KRh(SeO4)2 in R-3 by r²SCAN => field gradient Vzz (K) 2.23 ×10²¹ V/m², field gradient's asymmetry (K) 0.00, quadrupole coupling size (K) 3.26 MHz, highest NQR line (K) 1.63 MHz, field gradient Vzz (Rh) -3.01 ×10²¹ V/m², field gradient's asymmetry (Rh) 0.00
Sr2Ti6O13 in C2/m by r²SCAN+U => hole mass (along b) 3.8 m_e
Rb2Se2 in P-62m by r²SCAN+rVV10 => hole mass (in the ab plane) 8.1 m_e, hole mass (along c) 1.1 m_e
rhombohedral Pb$_{2}$MgFeO$_{6}$ in No. 146 by r²SCAN+U => field gradient Vzz (Mg) 0.33 ×10²¹ V/m², field gradient's asymmetry (Mg) 0.00, quadrupole coupling size (Mg) 1.58 MHz, highest NQR line (Mg) 0.473 MHz, field gradient Vzz (Fe) 2.25 ×10²¹ V/m², field gradient's asymmetry (Fe) 0.00
tetragonal Nb$_{2}$PtAu in No. 139 by r²SCAN => nearest neighbours (Nb–Nb) 2.83 Å, nearest neighbours (Pt–Au) 2.83 Å
orthorhombic La$_{3}$CuGa$_{10}$ in No. 47 by r²SCAN => electrons per atom (filled shells, Ga 4s) 1.0, band centre from the Fermi level (filled shells, Ga 4s) -6.80 eV, electrons per atom (filled shells, Ga 4p) 2.1, band centre from the Fermi level (filled shells, Ga 4p) -3.12 eV
Cs3YPu2Se6 in C2/m by r²SCAN+rVV10 => energy above hull 2 meV/atom, cohesive energy 4.43 eV/atom, density 6.05 g/cm³
BaRh2Si2 in P21/c by r²SCAN => energy of formation -0.96 eV per atom